First-principles data

formula, symmetry, case, theory, result
AgPt4(10-11) surface, R-3m, 9.5 Å film, DFT-HSE06, work function 5.3 eV
LaCaPTe, R3m, -, MS2, theoretical widest gap near the Fermi level 1.064 eV; theoretical gap between filled and empty levels 1.064 eV
At (astatine), Cmce, "atomically thin sheet, 4 layers", vdW-DF-cx, ionization energy 5.7 eV
ZnWO4, P2/c, "Sc substituting for Zn, 1 in 4", DFT-HSE06, theoretical widest gap near the Fermi level 3.550 eV; theoretical gap between filled and empty levels 0.947 eV; net spin moment of the cell 1 μB; largest spin moment on one atom 0.440 μB
ZnHgBe2Se4(010) surface, Cm, 9.7 Å film, DFT-HSE06, theoretical band gap 2.6 eV
Ga5InN5Sb, P3m1, "point defect V_N^{0} (site 1 of 5), 36-atom cell, from the pure elements", DFT-PBEsol, formation energy 2.3 eV
AlCu4Pt3(11-20) surface, R3m, 4.1 Å film, DFT-PBEsol, density of states within about 0.2 eV of the Fermi level 0.946 states/eV per atom
InYb2Ge2, P4/mbm, "point defect Cd_In, 1 in 6", DFT-r2SCAN, substitution energy 0.2 eV